First-principles data

At the r2SCAN+rVV10 level, one Cs atom on suspended single-layer 1H-WSe₂ with a pair of neighbouring V_Se in the upper face (adsorbed from below) (remark: this method missed its lab check) shows a height relative to the layer mid-plane (negative below) of -4.60 Å. According to r2SCAN+rVV10, one Sc atom on free-standing monolayer h-BN with a 21.8° tilt boundary of pentagons and heptagons, with N-N bonds (where it lands from above) (remark: this method missed its lab check) has a height relative to the layer mid-plane (negative below) of 2.11 Å. At the r2SCAN+rVV10 level, one silicon atom on suspended monolayer 1H-WS₂ with a single top-side sulfur vacancy (where it lands from below) shows a height above the mid-plane of the sheet of -2.83 Å, a Si Bader charge of 1.26 e, a Si magnetic moment integrated in the PAW sphere of 0.00 μ_B, a closest Si···S contact distance between guest and sheet of 2.29 Å, a closest Si···W contact distance between guest and sheet of 2.83 Å and a maximal single-atom displacement in the host sheet of 0.17 Å. According to r2SCAN+rVV10, single Ca atom on suspended single-layer 1T-TiS₂ with one V_S in the top face (adsorbed from below) (remark: this method missed its lab check) has a height relative to the layer mid-plane (negative below) of -2.96 Å. According to rev-vdW-DF2, Sc single atom on a free-standing 1H-TaS₂ monolayer with a single O-for-S substitution in the top S layer (at the top of the penetration barrier) has a height relative to the layer mid-plane (negative below) of -0.34 Å, a Bader charge on the Sc atom of 1.63 e, an atomic moment of scandium by Hirshfeld analysis of 0.00 μ_B, a total spin magnetic moment of 0.0 μ_B, a distance of closest approach between Sc and O atoms of 2.05 Å and a distance of closest approach between Sc and S atoms of 2.44 Å. According to r2SCAN+rVV10, one Zn atom on a free-standing GaSe monolayer missing one Se atom from its upper face (at the lowest-energy site) (remark: a lower state that displaces an atom of the sheet isn't counted) has a height relative to the layer mid-plane (negative below) of 1.64 Å, a Bader charge on the Zn atom of 0.03 e, an atomic moment of zinc by Hirshfeld analysis of 0.42 μ_B and a total spin magnetic moment of 2 μ_B. At the r2SCAN+rVV10 level, single Sc atom on suspended single-layer 1T-HfS₂ with one V_S in the top face (adsorbed from below) (remark: this method missed its lab check) shows a height relative to the layer mid-plane (negative below) of -2.37 Å. At the r2SCAN+rVV10 level, one Ne atom on free-standing monolayer 1H-WSe2 with one Se vacancy in the upper face (in its physisorption well on the upper side) shows a height above the mid-plane of the sheet of 3.73 Å, a distance to the defect center projected onto the sheet plane of 0.03 Å, a Ne Bader charge of -0.02 e, a closest Ne···W contact distance between guest and sheet of 4.08 Å, a closest Ne···Se contact distance between guest and sheet of 3.72 Å and a maximal single-atom displacement in the host sheet of 0.00 Å.